hybrid DFT (HSE06) predicts that Hg8S6TeSe [Cm] has an E_mix (ref. Hg4S3Te and Hg4S3Se, both Pm) of 1.680 meV/atom.